DFT results

Compound, Space group, Case, Method, Remark, Result
Si vacancy near the interface of SiO2 on 4H-SiC(11-20), -, "2.2 Å into the 4H-SiC from interface 2, at a site bonded to 4 C", hybrid DFT (HSE06), one site in one model; one charge is only metastable; the defect moves or rebonds away from this site; includes a wider rearrangement of the stack; this method missed its lab check, vertical level above valence band of 4H-SiC (charge -1 to -2) 3.75 eV; relaxation energy after the vertical transition (charge -1 to -2) 0.55 eV; vertical level above valence band of 4H-SiC (charge -2 to -1) 2.36 eV; relaxation energy after the vertical transition (charge -2 to -1) 0.84 eV; mass-weighted displacement ΔQ between the charge states (-1/-2) 1.4 amu^½ Å
amorphous indium gallium zinc oxide with an atomic ratio of In:Ga:Zn = 5:1:6, -, "O atom (bonded to 1 In and 3 Zn; 2.99 Å from the defect) at an O vacancy (charge 0; the missing O was bonded to 2 In and 2 Zn; nearest metals Zn at 2.1 Å, In at 2.3 Å, Zn at 2.3 Å, In at 2.5 Å and Zn at 2.9 Å)", DFT (r2SCAN), not checked against measurements; a learned potential made the glass; it may ionize in a larger cell; with the core hole its sign may differ, initial-state O 1s binding-energy shift (relative to its element's mean in the defect-free film) 0.40 eV; initial-state O 1s binding-energy shift (relative to the same atom without the defect) -0.01 eV
cubic Pt, "Fm-3m, no. 225", Ru_Pt at the ISF on the (111) plane, DFT (r2SCAN), -, Bader charge of Ru (on the site nearest the fault plane) 0.60 e; distance from Ru to its nearest atom (on the site nearest the fault plane) 2.765 Å; Bader charge of Ru (far from the fault) 0.60 e; distance from Ru to its nearest atom (far from the fault) 2.755 Å; relaxation volume (far from the fault) -1.0 Å³
gas-phase reaction WCl5 + cyclo[NHSiH2NHSiH2] → W(NHSiH2NHSiH2Cl)Cl4, -, second reactant: a molecular model of a silazane ring of two Si; surface modeled: silicon nitride, PW6B95-D3(BJ)//ωB97X-D3(BJ), not checked against measurements; a structure keeps a stray imaginary mode; strong spin-orbit coupling is left out, "activation enthalpy at 298 K (from separated reactants, doublet path) -67.5 kJ/mol"
amorphous Si3N4 with surface densities of 4.3 NH2 and 4.3 NH per nm², -, "reaction Ru(PhEt)(Et-chd) → Ru(PhEt)* + Et-chd (Ru(PhEt)(Et-chd) = (1-ethyl-1,4-cyclohexadiene)(ethylbenzene)ruthenium), 1.16 nm² cell, gas at 10 Pa", transition-state theory on r²SCAN+rVV10, not checked against measurements; its edge-sharing tetrahedra may be unusually reactive; one patch of a glass that a learned potential made; the slab has a lower form, Arrhenius activation energy of desorption of the gaseous product (250 °C) 0.46 eV; log10 of the prefactor of desorption of the gaseous product in s⁻¹ (250 °C) 16.3; log10 of the rate constant of desorption of the gaseous product in s⁻¹ (250 °C) 11.9
aqueous oxidation of the Ge-Si bond of Ge(SiH3)(OH)2-SiH3 (a cluster model of SiGe) by peracetic acid with HF, -, "3 further explicit waters, etchant at 1 mol/L, its parts already together, multistep oxidation", LC-ωPBE-D3(BJ)/SMD//B3LYP-D4, this method missed its lab check, "Gibbs energy of the reactant complex relative to the separated reactants (25 °C) 20.1 kJ/mol; Gibbs energy of the first transition state relative to the separated reactants (Si-O forms, 25 °C) 79.3 kJ/mol; Gibbs energy of the intermediate relative to the separated reactants (with the bond whole, 25 °C) 72.8 kJ/mol; Gibbs energy of the second transition state relative to the separated reactants (Ge-O forms, Ge-Si breaks, O-O breaks and H transfer, 25 °C) 87.2 kJ/mol; Gibbs energy of the product complex relative to the separated reactants (25 °C) -446.5 kJ/mol"
non-crystalline In-Ga oxide of metal composition In:Ga = 3:1, -, "O atom (bonded to 3 In; to 4 In without the defect; 1.80 Å from the defect) at interstitial H (charge +1; as a hydroxyl; nearest metals In at 2.7 Å, In at 2.8 Å, In at 2.8 Å, In at 3.0 Å and In at 3.0 Å)", HSE06 on r²SCAN geometries, such values missed their lab check; a learned potential made the glass; includes a lasting rearrangement of the glass, quadrupole coupling C_Q of ¹⁷O 4.81 MHz
diamond cubic Si, Fd-3m, "Y on Si's site, in its lowest form at each charge", DFT (r2SCAN), -, "relaxation volume (charge +1, Fermi level at the valence band top) 11.4 Å³; relaxation volume (charge +1, Fermi level at the conduction band bottom) 8.6 Å³; slope of the formation energy with tensile biaxial strain in the (001) plane (charge +1, Fermi level at the valence band top, minimum over orientations) -153 meV/%; slope of the formation energy with tensile biaxial strain in the (001) plane (charge +1, Fermi level at the valence band top, maximum over orientations) -55 meV/%; slope of the formation energy with tensile strain under uniaxial stress along [110] (charge +1, Fermi level at the valence band top, minimum over orientations) -100 meV/%; slope of the formation energy with tensile strain under uniaxial stress along [110] (charge +1, Fermi level at the valence band top, maximum over orientations) -26 meV/%"
gas-phase reaction of TiI4 with (CH3)2NNH2 to form Ti(CH3N(CH3)NH)I3 by proton transfer and HI elimination, -, -, PBE0-D3(BJ)//ωB97X-D3(BJ), the same calculation in ωB97M-V missed its lab check on transition metals' reaction enthalpies, reaction enthalpy at 298 K -12.5 kJ/mol
"(0001) surface of fluorinated α-Al2O3, 10.2 F atoms/nm²", -, "reaction Al* + 3 F* + SiH4(g) → Al vacancy + AlHF2(g) + SiH3F(g) at a top Al atom (originally bonded to 3 F and 3 O), in a rebuilt form of the surface, 1.37 nm² cell", ωB97M-V//r²SCAN+rVV10, "r2SCAN+rVV10 missed its lab check on which materials etch; the starting site has a lower form; the surface has many rebuilt forms, and lower ones may exist", overall reaction energy per atom removed 4.99 eV
"extra Ru atom in organosilicate glass (SiCOH), CH2 bridge fraction 25%", -, "charge +2, Fermi level at mid-gap, mean over cells' lowest sites", r²SCAN+rVV10 on r²SCAN geometries, not checked against measurements; the glass is a bond-switching model, solution energy (against bulk Ru) 7.46 eV; solution energy (against a free Ru atom) 0.79 eV
tetragonal (P42/nmc) ZrO2 with Ce on 6.25% of the cation sites, -, "clamped to the polar phase's (001) plane at +2% biaxial strain, in its own lowest orientation, one quasi-random Zr30Ce2O64 cell", r²SCAN+rVV10, "the tetragonal cell is distorted, and is tetragonal only on average", volume per cation site 35.69 Å³; mean in-plane stress (positive if tensile) 1.0 GPa
gaseous VF3, -, name: vanadium trifluoride, ωB97M-V//ωB97X-D3(BJ), not checked against measurements, vertical ionization energy 10.66 eV; adiabatic ionization energy 10.21 eV; vertical electron affinity 1.27 eV; adiabatic electron affinity 1.79 eV; anion vertical detachment energy 2.35 eV
heavily doped Si (Fd-3m) with C substituting for 0.463% of the host atoms (2.3×10²⁰ cm⁻³), -, "periodic array of neutral dopants, at the undoped r2SCAN lattice, no spin-orbit coupling", DFT (r2SCAN), not checked against measurements, "band velocity relative to the undoped band's (corrected for the array's band folding, conduction band, at the level that one electron per dopant would reach) 0.97; spectral weight kept by the unfolded band (conduction band, at the level that one electron per dopant would reach) 98 %; share of the band on C (conduction band, at the level that one electron per dopant would reach) 1.0 %; share of the band on the replaced atom before doping (conduction band, at the level that one electron per dopant would reach) 0.5 %"
gas-phase dissociation Mo(iPr)Cl5⁺ (rearranged) → MoCl5 + iPr⁺, -, -, ωB97M-V//ωB97X-D3(BJ), not checked against measurements, dissociation energy at 0 K 1.13 eV
clean (111) surface of iridium, -, "surface Ir atom (bonded to 9 Ir, and to C of the adsorbate; 0.1 Å above the adsorbate-free surface's top heavy atom; one of 2 alike) beside intact adsorbed CF2, coverage 0.98 per nm²", r²SCAN on r²SCAN+rVV10 geometries, -, "Bader charge of Ir (ground state) 0.04 e; Bader charge of Ir (with the core hole, counting its charge) -0.12 e"